{"compound": "bilayer of GaSe-type Ga2SSe (Se-Ga-Ga-S from the bottom) on GaSe-type Ga2SSe (S-Ga-Ga-Se from the bottom) midway between AbbA BaaB and AbbA CbbC stacking", "system": "sites lettered from the bottom, anions in capitals", "method": "HSE06-D3(BJ) on r2SCAN+rVV10 geometries", "remark": "not checked against measurements; sensitive to the layer spacing, which this method didn't relax", "energy relative to AbbA BaaB stacking [meV per unit cell]": 18.62}
{"compound": "bilayer of GaSe-type GaInTe2 (Te-Ga-In-Te from the bottom) in AbbA CbbC stacking", "system": "sites lettered from the bottom, anions in capitals", "method": "HSE06-D3(BJ) on r2SCAN+rVV10 geometries", "remark": "not checked against measurements; sensitive to the layer spacing, which this method didn't relax", "energy relative to AbbA BaaB stacking [meV per unit cell]": -11.44}
{"compound": "bilayer of GaSe-type In2SeTe (Se-In-In-Te from the bottom) on GaSe-type In2SeTe (Te-In-In-Se from the bottom) midway between AbbA BaaB and AbbA CbbC stacking", "system": "sites lettered from the bottom, anions in capitals", "method": "LDA", "remark": "not checked against measurements", "energy relative to AbbA BaaB stacking [meV per unit cell]": 18.83, "interlayer spacing between the facing atomic planes [Å]": 2.957}
{"compound": "bilayer of GaSe-type GaInSe2 (Se-In-Ga-Se from the bottom) on GaSe-type GaInSe2 (Se-Ga-In-Se from the bottom) in AbbA CbbC stacking", "system": "sites lettered from the bottom, anions in capitals", "method": "rev-vdW-DF2", "remark": "not checked against measurements; sensitive to the choice of valence shells", "energy relative to AbbA BaaB stacking [meV per unit cell]": -1.70, "interlayer spacing between the facing atomic planes [Å]": 3.050}
{"compound": "AP-stacked bilayer of GaSe-structured AlSe with the AbbA CbbC stacking sequence", "system": "sites lettered from the bottom, anions in capitals", "method": "HSE06-D3(BJ) on r2SCAN+rVV10 geometries", "remark": "not checked against measurements; sensitive to the layer spacing, which this method didn't relax", "energy relative to AbbA BaaB stacking [meV per unit cell]": 0.12}
{"compound": "antiparallel bilayer of GaSe-type InS midway between AbbA BaaB and AbbA CbbC stacking", "system": "sites lettered from the bottom, anions in capitals", "method": "rev-vdW-DF2", "remark": "not checked against measurements", "energy relative to AbbA BaaB stacking [meV per unit cell]": 17.50, "interlayer spacing between the facing atomic planes [Å]": 3.078}